First-principles data

ZnMgSe$_2$ (P3m1, trigonal) / PBE+D3(BJ)+U / volume: 24 Å³ per atom